DFT results

[MACE-MPA-0+D3(BJ) (machine-learned potential)] MoTeSe in No. 160, +2% biaxial strain in the (0001) plane: volume = 22.6 Å³/atom